Simulation summary

Compound, Case, Method, Remark, Reverse activation barrier from the separately adsorbed products [eV], Energy of the transition state relative to the gas-phase reactant [eV]
the reaction SiH4* → SiH3* + H* on Mo(110) precovered with 4.5 N(CH3)2 per nm², 1.12 nm² cell, r2SCAN+rVV10//rev-vdW-DF2, "the same calculation in rev-vdW-DF2 missed its lab check on clean surfaces' barriers; the layer rearranges into a higher form than its reference, and a lower one may exist", 1.45, -1.14
the reaction RuH2(PF3)4* → RuH2(PF3)3* + PF3* on Ru(0001) precovered with 5.7 CO per nm², 1.59 nm² cell, rev-vdW-DF2, this method missed its lab check on clean surfaces' barriers; further bonds break past the saddle, 1.79, -1.73